Computed values

Calculations on a nanosheet of GeSb2S4 with LDA yield a unit-cell parameter a of 3.769 Å, a mean distance to the closest neighbouring atom of 2.614 Å and a geometric thickness (center to center of the outermost atoms) of 9.712 Å.